First-principles data

compound; space group; case; method; remark; result
CuNpTe2; P21/c; -; PBEsol; -; "crystal density 9.781 g cm⁻³; mean nearest-neighbour distance 2.681 Å; b-axis lattice constant 7.813 Å; length of lattice vector c 7.555 Å; ∠(a, c) of the conventional cell 94.61 degrees; average Te-site bond length (first coordination sphere) 2.861 Å"
YGeTaO6; P312; -2% (0001) biaxial strain; HSE06; doubtful; hole eff. mass (directional harmonic avg.) 2.018 m₀
Sn4Cu2La3; C2/m; -; HISS; -; average volume per atom 26.5 Å³/atom
IrTiO4; Pmmm; -; PBEsol; -; "DOS near E_F (about ±0.4 eV) 0.313 states/eV per atom; Hill-averaged shear modulus G_H 98.21 GPa; VRH-averaged elastic modulus E 262.2 GPa; Γ-point frequency of the computational cell's topmost phonon branch 761.4 cm^-1; ΔE relative to the I41md configuration -20.51 meV atom⁻¹; ν_VRH 0.335"